Simulation summary

We ran r²SCAN+rVV10 on an M-phase (P21/c) HfO<sub>2</sub> (-111) film with 6 layers of metal ions and vacuum on both sides (bare, doped with 1 Y for Hf and 1 interstitial H per 44 Å² cell, dopants in the outermost cation layer) (remark: not checked against measurements) and found that its mean effective coordination number of Y is 5.8, its mean bond length of Y is 2.272 Å, its mean Bader charge of Y is 2.24 e, its shortest distance from Y to H is 3.42 Å and its mean change in the bond vectors far from the dopants is 0.00 Å.